Cu2AuIn (space group P4/mmm) by HSE06 hybrid DFT → calculated band gap 0.0 eV